{"compound": "C12H10AgN5O3", "space_group": "P-1", "method": "r2SCAN+rVV10", "per-atom electron population of the occupied N(2p) states": 2.9, "DOS-weighted average of E − E_VBM over occupied N 2p states [eV]": -5.74, "per-atom electron population of the occupied H(1s) states": 0.7, "DOS-weighted average of E − E_VBM over occupied H 1s states [eV]": -6.25}
{"compound": "Sr2GdPaO6 (strontium gadolinium protactinium oxide)", "space_group": "Fm-3m", "method": "r²SCAN", "magnetization M [μ_B/atom]": 0.00}
{"compound": "SrNi10P6 (strontium nickel phosphide)", "space_group": "Cmce", "method": "r²SCAN", "resistivity × MFP, worst axis [×10⁻¹⁶ Ω m²]": 37.2}
{"compound": "La5Rh2Ga", "space_group": "I4/mcm", "method": "r²SCAN", "formation energy per atom [eV per atom]": -0.61}
{"compound": "Ag3NbS4", "space_group": "Pmn21", "method": "r²SCAN", "mean atomic volume [Å3/atom]": 23.4}
{"compound": "ScP2S6", "space_group": "R3", "method": "r2SCAN+rVV10", "formation energy per atom [eV per atom]": -0.70}
{"compound": "CaCo2GeAs", "space_group": "I4mm", "method": "r²SCAN", "fractional change in magnetic moment per fractional change in volume": 3.04, "modulus of hydrostatic compression [GPa]": 90.3}
{"compound": "CrPSe2S2", "space_group": "C2/m", "method": "r2SCAN+rVV10", "slope of E_g versus pressure [meV/GPa]": -23.0, "theoretical hydrostatic deformation potential of the gap (dE_g/dlnV) [eV]": 0.59, "theoretical change in the smallest direct energy gap per unit volumetric strain [eV]": 0.59, "fractional change in magnetic moment per fractional change in volume": 0.16, "modulus of hydrostatic compression [GPa]": 25.6}